Calculated properties

Calculations on O-vacancy defect near the interface of an amorphous Al2O3 film on amorphous InGa3Zn2O8 (2.6 Å from interface 1 in a-InGa3Zn2O8, coordinated by 1 Ga and 2 Zn) with hybrid DFT (HSE06) (remark: one site in one model; a metastable level; the glass itself may hold the carrier; this method missed its lab check; includes rebonding) yield a vertical charge transition level above the VBM of amorphous InGa3Zn2O8 (charge +1 → 0) of 3.42 eV, a relaxation energy after the vertical transition from charge +1 to 0 of 1.35 eV, a vertical charge transition level above the VBM of amorphous InGa3Zn2O8 (charge 0 → +1) of 0.58 eV, a relaxation energy after the vertical transition from charge 0 to +1 of 1.48 eV and a total mass-weighted displacement, +1/0 of 12.4 amu^½ Å.